Calculated properties

r2SCAN on HSE06 geometries gives osmium replacing titanium in rutile TiO2 (space group P42/mnm) (charge +3, spin 1/2, about D2h symmetry, nucleus: Os with 6 O at 1.84 to 1.88 Å, part of the defect and with the most spin) (remark: transition-metal guests' couplings missed their lab check; the orbital term is left out, and may be large; the isotropic part lacks core polarization; in a test radical the isotropic part was over 25% off the all-electron value) an axial ¹⁸⁹Os hyperfine coupling b (A∥ = a + 2b) of -70.5 MHz.